vdW-DF-C09 predicts that Mn7Co intermetallic (space group Pmmm, #47) (remark: doubtful: it includes the strain energy of another functional's geometry) has a formation energy of 0.03 eV atom⁻¹.
DFT-r2SCAN predicts that the hafnium zirconium oxide HfZrO4 (space group P-4m2, #115) (using the HfTiO4 cell parameters) has a calculated band gap of 4.81 eV.
DFT-PBEsol gives Mn2OSe (space group P-4m2, #115) a V/N of 15.7 A^3/atom.
DFT-PBEsol gives a two-dimensional (2D) nanosheet of W2S3Se (biaxial in-plane strain ε = +4%) (remark: doubtful) an electron affinity of 4.57 eV.